DFT results

## tetragonal AlAgO2 (110) surface in I-42d, 5.2 Å film
r2SCAN+D3(BJ) results
electron affinity: 4.03 eV

## rhombohedral ordered Rb2S0.5Se0.5 (11-20) surface in R-3m, 11.0 Å film
PBEsol+D3(BJ) results
electron affinity: 1.71 eV

## triclinic GaAuTe3 (010) surface in P-1, 12.8 Å film
BLYP results
electron affinity: 4.22 eV

## monoclinic Pb6MgS7 (001) surface in C2/m, 9.1 Å film
hybrid DFT (HSE06) results
electron affinity: 3.04 eV

## trigonal InAgTe2 (11-20) surface in P3m1, 4.6 Å film
DFT (PBEsol) results
electron affinity: 3.71 eV

## orthorhombic GaLaSe2 (110) surface in Pmc21, 10.2 Å film
hybrid DFT (HSE06) results
electron affinity: 3.31 eV

## trigonal Zn2CdSe3 (10-10) surface in P31m, 18.4 Å film
HSE12s+SOC results
electron affinity: 3.86 eV

## tetragonal FeHfGe (001) surface in P4/nmm, 6.2 Å film
N12 results
electron affinity: 2.92 eV